DFT results

AlN$_{3}$Sr$_{3}$ (#176) / PW91 / cell volume per atom 19.5 Å^3/atom